Computed values

Formula	Space group	System	Method	Result
YAgSb (yttrium silver antimonide)	F4̄3m	-	r2SCAN+rVV10	net moment 0.00 μB per atom
Ni₂PtB (nickel platinum boride)	Cmcm	-	r2SCAN	volume 10.4 Å³ per atom
La₂PtO₄ (lanthanum platinum oxide)	I4/mmm	-	Meep, on r2SCAN	contrast of the mask's dense lines 99.9 %; mask's difference in best focus between two pitches 9.1 nm
Tl₂BeSnTe₄ (thallium beryllium tin telluride)	I4̄2m	(1 0 0) surface plane	r2SCAN+rVV10	surface energy 0.32 J/m²